Simulation summary

Zr2ZnN [P63/mmc], neutral Zr vacancy, 32-atom cell by HSE06 hybrid DFT -> density of states within about 0.4 eV of the Fermi level 0.375 states/eV per atom
Sc5Rh4Sn [P4/mmm, #123], (110) surface plane, film thickness 6.7 Å by r2SCAN meta-GGA -> density of states within about 0.2 eV of the Fermi level 0.619 states/eV per atom
GaAl4As3Sb2 [I-4m2, #119] by r2SCAN-L (remark: doubtful: it includes the strain energy of another functional's geometry) -> formation energy -0.40 eV per atom
Ca4Zn3In [I4/mmm, #139], neutral missing calcium atom, relative to the pure elements, supercell of 32 atoms by r2SCAN meta-GGA (remark: doubtful) -> formation energy 1.65 eV
Be2ZnHgS4 [Pm] by HSE06 hybrid DFT (remark: doubtful: it includes the strain energy of another functional's geometry) -> energy of mixing from BeZnS2 and BeHgS2 in the Pmn21 structure 7.160 meV/atom
Nb2AsP [C2] by HSE06 hybrid DFT (remark: doubtful) -> calculated gap between filled and empty levels 0.297 eV
Ba2Pd4SbBi3 [C222, #21], silicon incorporated on the bismuth sublattice (4-fold site), 1/9 substitution by DFT (PBEsol) -> density of states within about 0.4 eV of the Fermi level 0.508 states/eV per atom
Ta2Nb4Al7 [R-3m, #166] by DFT (PBEsol) -> density of states within about 0.4 eV of the Fermi level 0.597 states/eV per atom, energy of mixing from Ta6Al7 and Nb6Al7 in the R-3m structure 4.072 meV/atom